DFT results

Task: estimate the r2SCAN+rVV10 result for S at the Te position (site 2 of 3) in ordered CdSe0.25Te0.75 [Pc, no. 7] (substituted fraction x = 1/12).
Answer: substitutional energy -0.55 eV

Task: estimate the GGA-PBEsol result for Ir at the Co position in NiCoCa2N2 [Pmmm, no. 47] (substituted fraction x = 1/4) (remark: doubtful).
Answer: substitutional energy -0.14 eV

Q: What does MACE-MPA-0 (machine-learned potential) give for As at the N position (site 2 of 2) in wurtzite-derived MgGeN2 (substituted fraction x = 1/16)?
A: The substitutional energy is 2.52 eV.

Q: What does HSE give for Ag at the Ge position in hexagonal Mn3Ge [P6_3/mmc, no. 194] (substituted fraction x = 1/6) (remark: doubtful: it includes the strain energy of another functional's geometry)?
A: The substitutional energy is -0.58 eV.

Q: What does PET-OMAD-S (machine-learned potential) give for Pb at the Sn position in SnGa5Ba5 [P-6m2, no. 187] (substituted fraction x = 1/4)?
A: The substitutional energy is 0.19 eV.

Task: estimate the GGA-PBEsol result for Si at the Ge position in Rh6CaGe3Sb [P-6m2, no. 187] (substituted fraction x = 1/9).
Answer: substitutional energy -0.53 eV

Q: What does r²SCAN give for La substituting for Ba in Ba2Pd3AuIn4 [C222] (1 in 6) (remark: doubtful: it includes the strain energy of another functional's geometry)?
A: The substitutional energy is -0.19 eV.

Task: estimate the r2SCAN+D3(BJ)-ATM result for In at the Zn position in ZnCdSeTe [Pmn2_1, no. 31] (substituted fraction x = 1/8).
Answer: substitutional energy 1.12 eV

Q: What does r2SCAN+SOC give for Ca substituting for Cu in Cu2CdGeTe4 [I-42m] (1 in 8) (remark: doubtful: it includes the strain energy of another functional's geometry)?
A: The substitutional energy is -1.72 eV.

Task: estimate the HSE result for Si at the Cr position in C11b AlCr2 [I4/mmm, no. 139] (substituted fraction x = 1/18).
Answer: substitutional energy -0.77 eV

Task: estimate the r2SCAN+rVV10 result for As at the Se position (next to 1 Mn and 2 Pt) in a sheet of Pt2MnSe6 (substituted fraction x = 1/18).
Answer: substitutional energy 1.13 eV

Task: estimate the PET-MAD-S 1.6 (machine-learned potential) result for Al at the Zn position in ordered Hf0.5Zr0.5Zn2 [F-43m, no. 216] (substituted fraction x = 1/16).
Answer: substitutional energy -0.54 eV

Q: What does PET-MAD-S 1.6 (machine-learned potential) give for Ge at the In position (6-fold site) in InAgNi2 [P-3m1, no. 164] (substituted fraction x = 1/9)?
A: The substitutional energy is -0.23 eV.

Q: What does mBEEF give for Hf at the Y position in InNiY [P31m, no. 157] (substituted fraction x = 1/9) (remark: doubtful: it includes the strain energy of another functional's geometry)?
A: The substitutional energy is 0.56 eV.

Task: estimate the MACE-MPA-0 (machine-learned potential) result for In at the Si position (4-fold site) in NiZr2Si2 [C2/m, no. 12] (substituted fraction x = 1/12).
Answer: substitutional energy 2.31 eV

Task: estimate the r²SCAN result for Ga substituting for Zn in Cu4Zn3 [R-3] (1 in 12).
Answer: substitutional energy -0.07 eV

Task: estimate the HSE result for As substituting for Se (next to 1 Cd and 3 Mg) in MgCdZnSe3 [P3m1] (1 in 12) (remark: doubtful: it includes the strain energy of another functional's geometry).
Answer: substitutional energy 3.04 eV

Task: estimate the SevenNet-l3i5+D3(BJ) (machine-learned potential) result for Lu substituting for Te (3-fold site) in beta-As2Te3 [R-3m] (1 in 21).
Answer: substitutional energy -1.61 eV

Task: estimate the BEEF-vdW result for Ag at the Zn position in stannite SnZnCu2S4 (substituted fraction x = 1/4) (remark: doubtful: it includes the strain energy of another functional's geometry).
Answer: substitutional energy 1.50 eV

Task: estimate the DFT-LDA result for Zn at the Ge position in GeSb2Te4 [R3m, no. 160] (substituted fraction x = 1/4) (remark: doubtful: it includes the strain energy of another functional's geometry).
Answer: substitutional energy 0.10 eV

Task: estimate the r2SCAN+rVV10 result for Y at the Zr position in polar orthorhombic ZrO2 (substituted fraction x = 1/8) (remark: doubtful: it includes the strain energy of another functional's geometry).
Answer: substitutional energy 2.42 eV

Task: estimate the r²SCAN result for O at the Cl position in cubic perovskite MnTlCl3 (substituted fraction x = 1/18).
Answer: substitutional energy 0.80 eV

Q: What does r²SCAN give for Ta substituting for Sc in ScPtGa [Pnma] (1 in 8)?
A: The substitutional energy is 2.05 eV.

Q: What does HSE give for Na at the Al position in AlPt3 [I4/mcm, no. 140] (substituted fraction x = 1/8)?
A: The substitutional energy is 3.22 eV.